HSE06 predicts that interstitial vanadium (V, which isn't a vacancy) in diamond cubic Si in Fd-3m (charge +1, spin 2, about D2d symmetry, nucleus: V with 10 Si at 2.47 to 2.75 Å, part of the defect and with the most spin) (remark: the ground state is unsure) has a net spin on the atom (in its Voronoi cell) of 2.790 electrons, a net s spin on the atom (in its PAW sphere) of 0.023 electrons, a net p spin on the atom (in its PAW sphere) of 0.027 electrons and a net d spin on the atom (in its PAW sphere) of 2.529 electrons.
PBEsol on HSE06 geometries gives the In vacancy (V_In) in zinc-blende InP (charge 0, spin 1/2, about Cs symmetry, nucleus: In with 3 P at 2.59 to 2.70 Å and 1 In at 3.09 Å, 3.65 Å from the atom with the most spin, mean of 2 alike) (remark: a lower, rearranged state exists; the state is in doubt) a net spin on the atom (in its Voronoi cell) of 0.059 electrons.
DD-PBE0 on HSE06 geometries gives H at an interstitial site (H_i) in monoclinic HfO2 (charge 0, spin 1/2, about C1 symmetry, nucleus: Hf with 7 O at 2.05 to 2.26 Å and 1 H at 2.13 Å, 2.13 Å from the atom with the most spin) (remark: this charge is never the stable one) a net spin on the atom (in its Voronoi cell) of 0.049 electrons.
PBEsol on HSE06 geometries predicts that O-site C (C_O) in HfZrO4 in Pc, No. 7 (polar orthorhombic phase, Hf and Zr in alternate (001) planes, charge +1, spin 1/2, on the O site with 2 Hf and 2 Zr at a mean 2.19 Å, about C1 symmetry, nucleus: Hf with 6 O at 2.06 to 2.25 Å and 1 C at 2.36 Å, 2.36 Å from the atom with the most spin) (remark: this charge is never the stable one) has a net spin on the atom (in its Voronoi cell) of 0.055 electrons.
PBEsol on HSE06 geometries gives Si-site Mg (Mg_Si) in 4H-SiC (4H polytype, charge 0, spin 1, on the quasi-cubic site of Si, about Cs symmetry, nucleus: Si with 4 C at 1.85 to 1.89 Å, 1.85 Å from the atom with the most spin, mean of 2 alike) a net spin on the atom (in its Voronoi cell) of 0.008 electrons.
PBEsol on HSE06 geometries gives Si-site Zr (Zr_Si) in β-Si3N4 (charge -1, spin 1/2, about Cs symmetry, nucleus: Si with 4 N at 1.65 to 1.75 Å, 3.06 Å from the atom with the most spin, mean of 2 alike) a net spin on the atom (in its Voronoi cell) of 0.013 electrons.
DD-PBE0 on HSE06 geometries gives Na at an interstitial site (Na_i) in quartz (SiO2) in P3221, No. 154 (charge 0, spin 1/2, about C1 symmetry, nucleus: Si with 4 O at 1.69 to 1.76 Å, with the most spin) (remark: this charge is never the stable one) a net spin on the atom (in its Voronoi cell) of 0.589 electrons.